Computed values

hexagonal ordered Hf$_{0.5}$Zr$_{0.5}$ (P$\bar{6}$m2, no. 187), +3% equibiaxial strain in (0001), other strain components zero | DFT-PBE | D(E) averaged from about 0.2 eV below to about 0.2 eV above E$_F$: 0.922 states/eV per atom | mean Fermi velocity ⟨v$_F$⟩: 3.238 10⁵ m/s | E(ε) − E(0): 27.87 meV/atom | ⟨σ$_∥$⟩ (tension positive): 6.092 GPa
tetragonal calcium aluminum silicide (CaAl$_2$Si$_2$) (P4mm, no. 99) | DFT-PBEsol (remark: doubtful: the k-mesh, or the interpolation on it, may be too coarse) | D(E) averaged from about 0.2 eV below to about 0.2 eV above E$_F$: 0.150 states/eV per atom
NbWS3Te (P3m1), +3% biaxial strain in the (0001) plane, other dimensions held | DFT (LDA) | D(E) averaged from about 0.2 eV below to about 0.2 eV above E$_F$: 0.766 states/eV per atom
hexagonal ordered Pd$_2$Si$_{0.5}$Ge$_{0.5}$ (P$\bar{6}$m2, no. 187) | DFT-PBE | D(E) averaged from about 0.2 eV below to about 0.2 eV above E$_F$: 0.485 states/eV per atom
1T-VLiS$_2$ | DFT-PBEsol (remark: doubtful) | D(E) averaged from about 0.2 eV below to about 0.2 eV above E$_F$: 0.440 states/eV per atom | mean Fermi velocity ⟨v$_F$⟩: 2.919 10⁵ m/s
HfWS8 (P422) | RPBE | D(E) averaged from about 0.2 eV below to about 0.2 eV above E$_F$: 0.313 states/eV per atom
hexagonal intermetallic Ga$_2$Sn (P6$_3$/mmc, no. 194) | RPBE (remark: doubtful) | D(E) averaged from about 0.2 eV below to about 0.2 eV above E$_F$: 0.359 states/eV per atom
tetragonal cesium silver gallium chloride (Cs$_2$AgGaCl$_6$) (P4/mmm, no. 123), P = 3 GPa | DFT-PBEsol | D(E) averaged from about 0.2 eV below to about 0.2 eV above E$_F$: 0.104 states/eV per atom
monoclinic ordered NiGe$_{0.5}$Si$_{0.5}$ (P2$_1$/m, no. 11), P = 7.5 GPa | DFT-PBEsol | D(E) averaged from about 0.2 eV below to about 0.2 eV above E$_F$: 0.268 states/eV per atom
AuCuSn2 (P-6m2) | DFT-PBEsol | D(E) averaged from about 0.2 eV below to about 0.2 eV above E$_F$: 0.337 states/eV per atom
Zr2CrB2 (P4/mbm), spins alternating (100) planes | DFT-PBE | D(E) averaged from about 0.2 eV below to about 0.2 eV above E$_F$: 0.713 states/eV per atom | highest spin magnetic moment among all atomic sites: 0.746 μ_B | energy relative to the FM-initialized state: 5.80 meV per Cr atom
tetragonal Li$_2$BC$_2$ (I4/mmm, no. 139) | DFT-PBE | D(E) averaged from about 0.2 eV below to about 0.2 eV above E$_F$: 0.292 states/eV per atom
orthorhombic platinum palladium silicide (PtPdSi$_2$) (Pmc2$_1$, no. 26) | PBEsol+SOC | D(E) averaged from about 0.2 eV below to about 0.2 eV above E$_F$: 0.249 states/eV per atom
tetragonal ordered Hf$_{0.25}$Zr$_{0.75}$C (P4/mmm, no. 123), (001) in-plane biaxial strain of +1% | DFT-PBEsol | D(E) averaged from about 0.2 eV below to about 0.2 eV above E$_F$: 0.149 states/eV per atom | E(ε) − E(0): 4.260 meV/atom | ⟨σ$_∥$⟩ (tension positive): 5.360 GPa
BaFe2PAs (I4mm), +1.5% biaxial strain in the (110) plane | DFT-PBEsol | D(E) averaged from about 0.2 eV below to about 0.2 eV above E$_F$: 0.579 states/eV per atom | E(ε) − E(0): 4.547 meV/atom | ⟨σ$_∥$⟩ (tension positive): 2.666 GPa
SrTaNb2O6 (Amm2) | DFT (r2SCAN) (remark: doubtful) | D(E) averaged from about 0.2 eV below to about 0.2 eV above E$_F$: 0.268 states/eV per atom